DFT results

Formula	Method	Remark	Energy change of the surface reaction, each species adsorbed on its own [eV]
CH2C(C)C(CH3)CO(a) → CHC(C)C(CH3)CO(a) + H(a) on the Ru(10-15) facet	r2SCAN+rVV10//rev-vdW-DF2	not checked against measurements	0.26